DFT (r2SCAN) gives Mo substituting for Bi in skippenite (Bi2Se2Te) (R-3m) (1 in 14) a total spin magnetic moment of the cell of 3 Bohr magnetons and a highest spin moment of any atom of 2.458 Bohr magnetons.
DFT (r2SCAN) predicts that CuPt2Co2(110) surface (#44) (6.4 Å thick film) has a surface formation energy of 1.7 J m⁻².
hybrid DFT (HSE06) gives As substituting for Se (site 2 of 2) in NaCrSe2 (R3m) (1 in 14) a calculated maximum gap around the Fermi energy of 0.939 eV, a calculated energy gap between occupied and unoccupied states of 0.000 eV, a total spin magnetic moment of the cell of 20 Bohr magnetons and a highest spin moment of any atom of 3.226 Bohr magnetons.
PET-MAD-S 1.6 (machine-learned potential) predicts that Sc2SbS(100) surface (#62) (9.9 Å thick film) has a surface formation energy of 1.4 J m⁻².
DFT (r2SCAN) predicts that the neutral Vac_{P} defect (site 6 of 6) in Al4GaInP6 (#156) (vs. pure elements, 36 atoms/cell) has a ΔE_f of 4.3 eV.
DFT (r2SCAN) predicts that PdCo4Sc5(110) surface (#123) (8.7 Å thick film) has an electronic DOS in a window of about ±0.2 eV centered on the Fermi energy of 0.843 states/eV per atom.
DFT-PBEsol predicts that AuKTe2(100) surface (#127) (8.0 Å thick film) has an electron affinity χ of 4.2 eV.
OFR2 predicts that the neutral Vac_{Ir} defect in Al4Ni2IrRu (#166) (32-atom supercell) has an electronic DOS in a window of about ±0.4 eV centered on the Fermi energy of 0.409 states/eV per atom.
DFT (LDA) predicts that Ti8CO4 (#115) has an electronic DOS in a window of about ±0.4 eV centered on the Fermi energy of 0.674 states/eV per atom.
hybrid DFT (HSE06) predicts that TiZrO4(100) surface (#113) (9.4 Å thick film) has a valence band maximum below the vacuum level of 8.6 eV.
vdW-DF-C09 predicts that the Au_{In} defect in thortveitite-type In2Si2O7 (sublattice concentration 1/6) (remark: doubtful: it includes the strain energy of another functional's geometry) has an energy of substitution of 5.9 eV.
DFT-PBEsol gives the Pd_{Fe} defect in L21 FeCo2Si (sublattice concentration 1/8) (remark: doubtful) an electronic DOS in a window of about ±0.4 eV centered on the Fermi energy of 0.918 states/eV per atom and a total spin magnetic moment of the cell of 37.61 Bohr magnetons.
r2SCAN+rVV10 predicts that the In_{Si} defect (site 1 of 3) in Co12Zr2Si7 (#174) (sublattice concentration 1/14) (remark: doubtful: the moment doesn't fit the electron count, so bands are partly filled on this k-mesh) has a total spin magnetic moment of the cell of 8.296 Bohr magnetons and a highest spin moment of any atom of 1.183 Bohr magnetons.
r2SCAN+D3(BJ)-ATM gives the neutral Vac_{Al} defect (next to 4 Sb) in Al5PSb4 (#82) (40-atom supercell) (remark: doubtful: the moment doesn't fit the electron count, so bands are partly filled on this k-mesh) a total spin magnetic moment of the cell of 0.750 Bohr magnetons and a highest spin moment of any atom of 0.070 Bohr magnetons.
DFT-PBEsol predicts that the neutral Y_{i} defect in CuY2Ca (#123) (32-atom supercell) has an electronic DOS in a window of about ±0.4 eV centered on the Fermi energy of 1.252 states/eV per atom.
DFT-PBEsol predicts that the Ti_{Ca} defect in Ni3PtCa2 (#166) (sublattice concentration 1/8) has an energy of substitution of 0.4 eV.
HSEsol predicts that Sn2V (#181) has a calculated electronic band gap of 0.0 eV.
WC predicts that the O_{N} defect (next to 2 Nb and 4 W) in W2NbCN2 (#38) (with 10% oxygen) has an electronic DOS in a window of about ±0.4 eV centered on the Fermi energy of 0.352 states/eV per atom.
N12 gives a neutral Cu-on-Al antisite in CuAl2O4 (Fd-3m) (28-atom cell) (remark: doubtful: the average over energy may be far from the value at the Fermi level itself, and can even change the other way) an electronic DOS in a window of about ±0.4 eV centered on the Fermi energy of 0.566 states/eV per atom.
DFT-PBEsol predicts that the neutral Vac_{Ga} defect in Ga2Zn6Mg (#71) (vs. pure elements, 27 atoms/cell) has a ΔE_f of 0.2 eV.
PBEsol+DMFT predicts that the F_{N} defect (site 2 of 2) in Nb6CN2 (#149) (sublattice concentration 1/6) has a largest long-lived d-shell local moment in the paramagnetic state of 0.074 Bohr magnetons and a largest instantaneous d-shell moment m_inst of 1.685 Bohr magnetons.
hybrid DFT (HSE06) predicts that Cs2MgPbAsP (Pmm2) has a calculated electronic band gap of 0.0 eV.
r2SCAN+D3(BJ)-ATM predicts that Cl substituting for S (site 3 of 4) in Pt4S4Se3Te (Pm) (1 in 8) (remark: doubtful: it includes the strain energy of another functional's geometry) has an energy of substitution of 0.4 eV.
PET-OMAD-S (machine-learned potential) predicts that Y2PTe (#166) has a volume of 25 A^3/atom.
hybrid DFT (HSE06) predicts that RuTaO4(110) surface (#109) (4.8 Å thick film) has a calculated electronic band gap of 1.7 eV.
DFT (r2SCAN) gives anatase HfO2(110) surface (7.0 Å thick film) a calculated lowest direct band-gap energy E_dir of 3.978 eV. Experiment gives bulk HfO2 (phase not stated) a smallest direct gap of 5.9 eV.
PET-OMat-S (machine-learned potential) gives the Co_{Pt} defect in PtRuHfSi2 (#119) (sublattice concentration 1/5) an energy of substitution of 0.2 eV.
EAM (force field) gives PtCo2Ti (#123) a Voigt–Reuss–Hill shear modulus of 61.79 GPa, a VRH-averaged elastic modulus E of 167.6 GPa, a C11 of 257.1 GPa, a C12 of 165.2 GPa, a C13 of 174.9 GPa and a C33 of 211.0 GPa.
DFT-PBEsol gives the In_{Al} defect in SnAlZn2Ba (#107) (sublattice concentration 1/5) an energy of substitution of -0.2 eV.
BLYP gives AlPd5Pt2 (#55) an electronic DOS in a window of about ±0.4 eV centered on the Fermi energy of 1.025 states/eV per atom.
PBEsol+D3 predicts that CsIF (#139) has an incompressibility of 20 GPa.
DFT (r2SCAN) gives the Hf_{Zr} defect in Al3Pd4Zr (#166) (sublattice concentration 1/4) a cell parameter a of 4.391 Å, a lattice constant c of 22.18 Å, a mean dopant-site bond length (CN = 14) of 2.944 Å and a per-atom volume change ΔV/V_0 of -0.909 %.